r2SCAN + harmonic transition-state theory gives a Si dangling bond (backed by two O and one Si) near the interface of SiO2 on Si(111) (1.4 Å into the amorphous SiO2 from interface 1, total charge 0, reaction: Si• + NH3 → Si-NH2 + H) (remark: one path at one site in one model; the bonds that change differ from those named; the released atom ends up bonded, not free; only one step of a longer route, starting from an intermediate; only H's modes are counted; no tunnelling; not checked against measurements) a kinetic isotope effect on the reverse rate, hydrogen over deuterium (at 125 °C) of 2.0 and a kinetic isotope effect on the reverse rate, hydrogen over deuterium (at 400 °C) of 1.6.
r2SCAN + harmonic transition-state theory gives an N(Si)2 dangling-bond defect near the Si(001)/Si3N4 interface (1.6 Å into the amorphous Si3N4 from interface 2, total charge -1, reaction: N-H → bare N + H in a nearby bond) (remark: one path at one site in one model; the bonds that change differ from those named; the products have a lower arrangement; only H's modes are counted, with one too many at the saddle; no tunnelling; not checked against measurements) a kinetic isotope effect on the reverse rate, hydrogen over deuterium (at 125 °C) of 1.1 and a kinetic isotope effect on the reverse rate, hydrogen over deuterium (at 400 °C) of 1.0.
r2SCAN + harmonic transition-state theory predicts that an O vacancy near the interface of orthorhombic Hf0.5Zr0.5O2(100) on amorphous Al2O3 (0.1 Å into the orthorhombic Hf0.5Zr0.5O2 from interface 2, total charge +1, reaction: H in the O vacancy → the vacancy + H on a nearby anion) (remark: one path at one site in one model; the products have a lower arrangement; only H's modes are counted, with one too many at the saddle; no tunnelling; not checked against measurements) has a kinetic isotope effect on the reverse rate, hydrogen over deuterium (at 125 °C) of 2.4 and a kinetic isotope effect on the reverse rate, hydrogen over deuterium (at 400 °C) of 1.6.
r2SCAN + harmonic transition-state theory predicts that a Ga dangling bond (backed by three N) near the interface of Al2O3 on Al0.25Ga0.75N(0001) (0.9 Å into the Al0.25Ga0.75N from interface 1, the Ga face, (0001), of Al0.25Ga0.75N against Al2O3, total charge 0, reaction: among the atoms of Ga-F + H2O, a step that breaks Ga-F, O-Al, Al-F and O-H and forms O-H, Al-O and Al-F) (remark: one path at one site in one model; a more direct path may be much lower; only H's modes are counted; no tunnelling; not checked against measurements) has a kinetic isotope effect on the reverse rate, hydrogen over deuterium (at 125 °C) of 1.2 and a kinetic isotope effect on the reverse rate, hydrogen over deuterium (at 400 °C) of 1.2.
r2SCAN + harmonic transition-state theory predicts that a •Si≡O_3 centre near the polar-face 4H-SiC/SiO2 interface (4.6 Å into the amorphous SiO2 from interface 1, the Si face, (0001), of 4H-SiC against SiO2, total charge 0, reaction: Si-H + H2S → Si-SH + H2) (remark: one path at one site in one model; an end point may not be fully relaxed; the path dips below its end; the products have a lower arrangement; only H's modes are counted; no tunnelling; not checked against measurements) has a kinetic isotope effect on the reverse rate, hydrogen over deuterium (at 125 °C) of 1.9 and a kinetic isotope effect on the reverse rate, hydrogen over deuterium (at 400 °C) of 2.0.
r2SCAN + harmonic transition-state theory predicts that an O vacancy near the interface of SiO2 on Si0.75Ge0.25(001) strained to Si (5.7 Å into the amorphous SiO2 from interface 1, total charge +1, reaction: Si-H-Si → Si-Si + H on a nearby anion) (remark: one path at one site in one model; the products have a lower arrangement; only H's modes are counted; no tunnelling; not checked against measurements) has a kinetic isotope effect on the reverse rate, hydrogen over deuterium (at 125 °C) of 3.7 and a kinetic isotope effect on the reverse rate, hydrogen over deuterium (at 400 °C) of 2.2.